Within DFT-HSE06, Ac4Cd4AsP3O4 (I4mm) (remark: doubtful: it includes the strain energy of another functional's geometry) is found to have a ΔH_mix relative to AcCdPO (P4/nmm) and AcCdAsO (P4/nmm) of 0.904 meV/atom.